* tetragonal TaO (P4/nmm), -1.2% uniaxial strain along [001]: DFT (r2SCAN) density of states within about 0.2 eV of the Fermi energy 0.608 states/eV per atom, mean Fermi speed 4.194 10⁵ m/s
* Hf2WAl3 (R-3m): DFT-PBEsol average volume per atom 17.2 A^3/atom
* orthorhombic ScNbO₄ (Pnc2): SevenNet-0 (machine-learned potential) VRH shear modulus G 58.00 GPa, Young's modulus (Voigt–Reuss–Hill average) 154.2 GPa, Poisson's ratio (Voigt–Reuss–Hill average) 0.329, longitudinal sound speed in the polycrystalline material 7.031 km s⁻¹, polycrystalline transverse sound velocity 3.550 km s⁻¹, ΘD (elastic) 515.6 K
* rhombohedral In₄BP₂As₃ (R3m): DFT-PBEsol elastic tensor component C33 141.3 GPa, elastic tensor component C44 28.17 GPa, Poisson's ratio (Voigt–Reuss–Hill average) 0.313, empirical-model Hv 4.251 GPa, longitudinal sound speed in the polycrystalline material 4.462 km s⁻¹, polycrystalline transverse sound velocity 2.327 km s⁻¹
* tetragonal BaPb₃O₄ (I4mm): MN15 computed energy gap 4.22 eV
* Ga2PSb (Pmn21): vdW-DF3-opt2 average volume per atom 24.5 A^3/atom
* hexagonal AuAg (P6̄m2): DFT-PBEsol (remark: without LO-TO splitting) ω_max(Γ) 166 cm-1
* tetragonal GeSi₅ (I4̄m2): Tersoff (force field) average volume per atom 20.4 A^3/atom
* tetragonal Sc₃Pt₂In (P4/mmm): DFT (LDA) E_f -1.00 eV/atom
* cubic CaZn (Pm3̄m): HSE12s computed energy gap 0.00 eV
* Pd3Nb2O8 (P-1), on the lattice of Cu3Nb2O8: DFT-PBEsol minimum optical phonon frequency ω_min at the Γ point (imaginary modes negative) 97.99 cm-1
* orthorhombic Ir₃WO₈ (Immm): optB86b-vdW (remark: doubtful: it includes the strain energy of another functional's geometry) E_f -1.26 eV/atom
* NaBeP (P4/nmm): hybrid DFT (HSE06) computed direct gap Eg,dir 2.292 eV
* rhombohedral Cs₂PbSe₂O₈ (R3̄m): DFT-PBEsol ΘD (elastic) 202.9 K
* tetragonal Ba₃CuN₂O (P4/mmm): DFT-PBEsol (remark: without LO-TO splitting) ω_max(Γ) 656 cm-1
* Cd5In2S8 (I-4m2): DFT-PBEsol ΘD (elastic) 218.5 K
* orthorhombic TaW₃Mo₄ (Pmmm), +1.5% biaxial strain in the (100) plane: hybrid DFT (HSE06) minimum optical phonon frequency ω_min at the Γ point (imaginary modes negative) 101.4 cm-1
* hexagonal Mn₅Fe (P6̄2m), +2.25% shear strain between [11-20] and [1-100]: DFT (r2SCAN) minimum optical phonon frequency ω_min at the Γ point (imaginary modes negative) -119.4 cm-1
* orthorhombic Na₂PtS₂ (Immm): WC (remark: without LO-TO splitting) ω_max(Γ) 352 cm-1
* trigonal AlAsSiSe (P3m1), +2% uniaxial strain along [11-20]: HISS+SOC computed direct gap Eg,dir 2.560 eV
* tetragonal K₂BaS₂ (I4/mmm): PET-OMat-S (machine-learned potential) average volume per atom 30.8 A^3/atom
* tetragonal ordered Cs₀.₂₅K₀.₇₅H (I4/mmm), +0.8% biaxial strain in the (001) plane: DFT (LDA) computed direct gap Eg,dir 2.081 eV
* tetragonal Au₃GeBi₂ (I4/mmm): DFT (r2SCAN) E_f 0.11 eV/atom
* rhombohedral In₃Ga₂B₂N₇ (R3m): DFT-PBEsol (remark: doubtful: two programs disagree under PBEsol) E_f -0.06 eV/atom